According to DFT-PBEsol, NiSi (MnP-type), (111) twin boundary, Mn on Ni site (A = 1.14 nm² per solute) (remark: not checked against measurements) has a solute binding energy at the most stable site relative to a substitutional site in bulk NiSi, negative if bound of 0.01 eV.